Computed values

GGA-PBEsol gives polar orthorhombic (Pca21) Hf0.5Zr0.5O2 with La on 6.25% of the cation sites and compensating vacancies on 1.56% of the O sites ((001) film at -3% biaxial strain, one quasi-random Hf15Zr15La2O63 cell, uniform polarization reversal with oxygen crossing the cation planes, through Pbcm) (remark: not checked against measurements) a polarisation switching barrier of 104.0 meV per formula unit, a relative energy of the reversed state (initial state = 0, dopants not redistributed) of 5.3 meV per formula unit and a Ps along c (ΔP/2) of 63.3 μC/cm2.

GGA-PBEsol predicts that wurtzite Al0.67Sc0.33N with 8.33% Y on the cation sublattice ((0001) film, equibiaxial strain +3%, one SQS realization (Al28Sc16Y4N48), lowest unconstrained path found for polarization switching in 48 f.u.) (remark: not checked against measurements) has a polarisation switching barrier of 24.6 meV per formula unit.

r²SCAN predicts that polar orthorhombic (Pca21) HfO2 with Sr on 3.12% of the cation sites and compensating vacancies on 1.56% of the O sites ((001) film with εxx = εyy = -2% in the film plane, one Hf31SrO63 SQS supercell, homogeneous reversal, former spacer layers carrying the polarization afterwards and former polar layers acting as spacers) (remark: not checked against measurements) has a polarisation switching barrier of 86.7 meV per formula unit, a relative energy of the reversed state (initial state = 0, dopants not redistributed) of 27.6 meV per formula unit and a Ps along c (ΔP/2) of 54.0 μC/cm2.

LDA predicts that orthorhombic Pca2_1 HfO2 with Y and Ce on 6.25% and 3.12% of the cation sites and compensating V_O on 1.56% of the O sites (0 GPa, one Hf29Y2CeO63 quasirandom supercell, spatially uniform +P to −P switching, tetragonal pathway) (remark: not checked against measurements) has a polarisation switching barrier of 57.1 meV per formula unit, a relative energy of the reversed state (initial state = 0, dopants not redistributed) of 27.1 meV per formula unit and a Ps along c (ΔP/2) of 49.7 μC/cm2.

r²SCAN gives wurtzite AlN with Sc on 8.33% of the cation sites ((0001) film at +3% biaxial strain, one quasi-random Al44Sc4N48 cell, lowest unconstrained path found for polarization reversal in 48 formula units) (remark: not checked against measurements) a polarisation switching barrier of 68.6 meV per formula unit.

HSE06 on r²SCAN+rVV10 geometries predicts that polar orthorhombic (Pca21) HfO2 with Ba on 3.12% of the cation sites and compensating vacancies on 1.56% of the O sites ((111) thin film, in-plane biaxial strain 0%, one Hf31BaO63 quasirandom supercell, homogeneous ferroelectric switching along the Pbcm path in which O²⁻ penetrates the cation planes) (remark: not checked against measurements) has a polarisation switching barrier of 183.0 meV per formula unit.

LDA predicts that polar orthorhombic (Pca21) Hf0.5Zr0.5O2 with Y on 6.25% of the cation sites and compensating vacancies on 1.56% of the O sites ((111) film at +1% biaxial strain, one quasi-random Hf15Zr15Y2O63 cell, uniform polarization reversal through the tetragonal structure) (remark: not checked against measurements) has a polarisation switching barrier of 38.9 meV per formula unit, a relative energy of the reversed state (initial state = 0, dopants not redistributed) of 12.4 meV per formula unit and a Ps along c (ΔP/2) of 49.2 μC/cm2.

LDA predicts that wz-GaN:Mg,Ti with 25% Mg and 25% Ti as percentages of all cation sites (zero pressure, single Ga24Mg12Ti12N48 SQS realization, lowest switching path found with all atoms free to move independently, 48 f.u.) (remark: not checked against measurements) has a polarisation switching barrier of 83.2 meV per formula unit.

LDA predicts that wurtzite AlN with Zn on 16.7% of the cation sites and Si on 16.7% of the cation sites (stress-free, one quasi-random Al32Zn8Si8N48 cell, lowest unconstrained path found for polarization reversal in 48 formula units) (remark: not checked against measurements) has a polarisation switching barrier of 93.7 meV per formula unit.

GGA-PBEsol gives polar orthorhombic (Pca21) ZrO2 with C on 6.25% of the cation sites (stress-free, one quasi-random Zr30C2O64 cell, lowest unconstrained path found for polarization reversal in 32 formula units) (remark: not checked against measurements) a polarisation switching barrier of 41.6 meV per formula unit.

r²SCAN gives orthorhombic Pca21 ZrO2 in which La takes 12.5% of the metal sites by filling one adjacent metal plane after another normal to the a axis and 3.12% of the O atoms are removed to balance the charge (stress-free conditions, Zr28La4O62 computational cell, 32 formula units reversing polarization by the lowest-barrier unconstrained path located) (remark: not checked against measurements; a more distorted form of the stress-free polar phase is lower) a polarisation switching barrier of 66.0 meV per formula unit.

LDA gives the polar Pca2₁ phase of HfO2 with 3.12 cat.% Gd and 3.12 cat.% Ta (σ = 0, one Hf30GdTaO64 SQS supercell, coherent polarization reversal with polar/spacer layer exchange) (remark: not checked against measurements; another path to the same state is lower) a polarisation switching barrier of 127.8 meV per formula unit.